Computed values

BaO12W4 in No. 229 was studied in r²SCAN, where its bulk modulus equals 242 GPa.
BiZn3 in No. 147 was studied in r2SCAN+rVV10, where its formation energy equals 0.01 eV/atom.
Within r2SCAN+U, KNi2O6Sr2 in No. 139 is found to have a bulk modulus of 87 GPa.
SrNb2O5 in P2/m (no spin) was studied in r²SCAN, where its volume equals 13.2 Å³/atom.
TiCrC2 in P63/mmc (no spin) was studied in r²SCAN, where its bulk modulus equals 308 GPa.
As4Ba2Fe3Pd in No. 72 was studied in r²SCAN, where its largest atomic moment equals 2.90 μB, its magnetisation equals 0.00 T, its size of the spin polarisation at Fermi level equals 0.00 % and its lead of parallel spins over the best other order equals -230 meV per magnetic atom.
Within r²SCAN, indium vanadate (InVO4) in No. 152 is found to have a calculated least direct gap of 3.69 eV.
Within r2SCAN+rVV10, the (001) surface of As3Sc4 in No. 139 is found to have a surface energy of 0.98 J/m2.
Within r²SCAN, Ce2Co12P7 in No. 174 is found to have a net magnetic moment of 0.34 μB/atom.
Within r2SCAN+rVV10, CuO5TeTi in No. 51 is found to have a density of 5.67 g/cm³, an energy above competing phases of 123 meV/atom and a cohesive energy of 5.00 eV/atom.
Be2FeRh in No. 225 was studied in r²SCAN, where its calculated band gap equals 0.00 eV.
Mg2HfCrC2N2 in P63/mmc was studied in r²SCAN, where its largest atomic moment equals 1.27 μB and its lead of parallel spins over the best other order equals -152.5 meV per magnetic atom.
Within r2SCAN's harmonic phonons, ScAl3C3 in Pnma is found to have a zero-point shift of the gap at a fixed lattice, with r2SCAN's phonons of -96 meV and a shift of the gap at 300 K at a fixed lattice, with r2SCAN's phonons of -89 meV.
Within r2SCAN+rVV10, CdNa2Te2 in No. 72 is found to have a density of 4.48 g/cm³, an energy above competing phases of 28 meV/atom and a cohesive energy of 2.58 eV/atom.
Within r²SCAN, Nb2O5Ru in No. 63 is found to have a formation energy of -2.00 eV/atom.
Within r2SCAN+rVV10, B8Ba4O24Ti3V in No. 167 is found to have a volume of 11.8 Å³/atom.